| compound | space group | case | method | remark | result |
|---|---|---|---|---|---|
| surface reaction AlHCl_ads → AlCl_ads + H_ads on single-crystal Ru(0001) | - | - | rev-vdW-DF2 | - | Al-H distance in the transition state (breaking bond) 2.42 Å; magnitude of the transition state's imaginary frequency (rigid slab) 431 cm-1; net Bader charge on the adsorbate in the transition state 0.78 e |
| one HCl molecule on free-standing pristine hexagonal bilayer SiO2 | - | - | transition-state theory on r2SCAN+rVV10 | not checked against measurements; rough, by a factor of ten or more; no tunnelling | log10 of the rate of crossing the barrier through the sheet in s⁻¹ (per opening, from the gas at 1 bar, 25 °C) -19.0; log10 of the prefactor for crossing the barrier through the sheet in s⁻¹ (per opening, from the gas at 1 bar, 25 °C) 3.9; log10 of the rate of crossing the barrier through the sheet in s⁻¹ (per opening, from the gas at 1 bar, 400 °C) -5.6; log10 of the prefactor for crossing the barrier through the sheet in s⁻¹ (per opening, from the gas at 1 bar, 400 °C) 4.5 |
| Ta4AlC3 | P63/mmc | r2SCAN structure | LAK | - | ballistic conductance per area (across the (0001) plane) 0.400 ×10¹⁵ S/m²; ballistic conductance per area (across the (10-10) plane) 0.483 ×10¹⁵ S/m²; ballistic conductance per area (across the (11-20) plane) 0.490 ×10¹⁵ S/m²; ballistic conductance per area (across the (10-11) plane) 0.482 ×10¹⁵ S/m² |
| otherwise Br-covered Si(001)-2×1 | - | reaction SiHCl3(g) → SiHCl2* + Cl* (dissociative adsorption) at the two atoms of one dimer (bare Si and bare Si), 2.36 nm² cell | HSE06-D3(BJ)//r2SCAN+rVV10 with a ωB97M-V cluster correction | not checked against measurements | adsorption energy before reaction (negative if bound) -0.77 eV; reaction energy (from the separated reactants to the product) -2.09 eV |
| Sn single atom on pristine 1T-phase ZrS₂ monolayer, free-standing | - | at its landing site | r2SCAN+rVV10 | the spin state depends on the k-mesh | Hirshfeld moment of Sn 0.03 μB; net spin moment 2 μB |
| InGaZnO4 (R3m) with Sn on 4% of the Ga sites (4.9×10²⁰ cm⁻³) | - | crystal with Ga and Zn in separate layers, periodic array of neutral dopants, at the undoped r2SCAN lattice, no spin-orbit coupling | LAK on r2SCAN geometries | not checked against measurements | number of free electrons per dopant 1 |
| Rh(CO)₂ + CH₃Cl abstraction channel of the gas-phase RhCl(CO)₂ + CH₃ reaction | - | - | CCSD(T)//ωB97X-D3(BJ) | the same calculation in ωB97M-V missed its lab check on activation energies; its basis overbinds saddles with such heavy atoms, so the barrier is probably too low | activation enthalpy at 298 K (from separated reactants, doublet path) 35.2 kJ/mol |
| SiF₃I surface species on tetragonal MoSi₂(110) with Mo and Si in the outermost layer | - | - | rev-vdW-DF2 | - | zero-point energy change on adsorption 0.01 eV; net Bader charge on the adsorbate -0.04 e; work function change on adsorption (one adsorbate per 1.25 nm²) -0.13 eV; highest harmonic wavenumber of the adsorbate 939 cm-1 |
| tungsten disilicide (WSi₂) | I4/mmm | randomly located silicon vacancy defects (V_Si), 5.8 defects per 100 lattice sites, i.e. 9% of the Si sublattice | r2SCAN on PBEsol geometries | - | density of states at the Fermi level 0.37 states/(eV atom) |
| CHCHCCHCHCHC adsorbed on Pt(111) | - | - | rev-vdW-DF2 | - | shortest bond from adsorbate C to surface Pt 1.97 Å; longest C-C bond length within the adsorbate 1.47 Å |
| B₂LuRh₃ | P6/mmm | r²SCAN geometry | PBEsol + Boltzmann transport with a constant mean free path | not checked against measurements | transverse orbital magnetoresistance Δρ/ρ (averaged over three axes, with field times mean free path at 100 T nm) 1.5 %; transverse orbital magnetoresistance Δρ/ρ (averaged over three axes, with field times mean free path at 1000 T nm) 49 %; longitudinal orbital magnetoresistance Δρ/ρ (averaged over three axes, with field times mean free path at 100 T nm) 0.69 %; longitudinal orbital magnetoresistance Δρ/ρ (averaged over three axes, with field times mean free path at 1000 T nm) 15 % |
| rhombohedral-stacked bilayer BN (Ab Bc from bottom to top) | - | +4% equibiaxial strain, bottom-up stacking notation, uppercase anions | optB86b-vdW | not checked against measurements | calculated band gap 4.20 eV |
| a single Cr adatom on monolayer MoS2 | - | - | r2SCAN+rVV10 | this method missed its lab check on barriers | hopping diffusion barrier in the easiest direction 0.259 eV |
| gaseous Fe(PF3)2⁻ | - | quartet, anion of: bis(trifluorophosphine)iron | ωB97X-D3(BJ) | - | zero-point energy 0.535 eV |
| reaction SiF* + H* → HF* + Si* on Ni/Si-terminated NiSi(010) (axes b < a < c) | - | - | optB88-vdW//rev-vdW-DF2 | the same calculation in rev-vdW-DF2 missed its lab check | activation barrier from the separately adsorbed reactants 2.35 eV |
| aqueous cleavage of the Si-O bond of Si(OH)2-O in the ring Si(OH)2O(SiH2O)4 (a cluster model of SiO2) by acid hydrolysis with H3O⁺ | - | 3 additional explicit H₂O, etchant at 1 mol L⁻¹, associative reaction path | r2SCAN-D4/SMD//B3LYP-D4 | this method missed its lab check; probably too high, as the hydronium must stay beside the bond | Gibbs energy of the reactant complex relative to the separated reactants (25 °C) 23.3 kJ/mol; Gibbs energy of the first transition state relative to the separated reactants (Si-O forms, 25 °C) 72.5 kJ/mol; Gibbs energy of the first intermediate relative to the separated reactants (adduct, 25 °C) 72.7 kJ/mol; Gibbs energy of the second transition state relative to the separated reactants (H transfer, 25 °C) 82.3 kJ/mol; Gibbs energy of the second intermediate relative to the separated reactants (adduct, 25 °C) 81.7 kJ/mol; Gibbs energy of the third transition state relative to the separated reactants (Si-O breaks and 2 H transfers, 25 °C) 80.4 kJ/mol |